r2SCAN gives lead hexaaluminate (space group No. 194) a total magnetic moment per atom of 0.00 Bohr magnetons per atom.
r2SCAN predicts that MgScHf2N4 (space group No. 119) has a total magnetic moment per atom of 0.00 Bohr magnetons per atom.
r2SCAN+D4 gives Bi2Pt3Te4 (space group P-3m1) a total magnetic moment per atom of 0.00 Bohr magnetons per atom.
r2SCAN gives BaTh2S4 (space group No. 63) a total magnetic moment per atom of 0.00 Bohr magnetons per atom.
r2SCAN predicts that Na2Pd9Hg (space group No. 123) (remark: the magnetic order is undecided) has a total magnetic moment per atom of 0.09 Bohr magnetons per atom.
r2SCAN gives pyrite-type platinum dibismuthide a total magnetic moment per atom of 0.00 Bohr magnetons per atom.
r2SCAN predicts that TaRu7 (space group No. 187) has a total magnetic moment per atom of 0.00 Bohr magnetons per atom.
PBEsol gives Li2Ni2Ga2Si (space group R-3m) a total magnetic moment per atom of 0.00 Bohr magnetons per atom.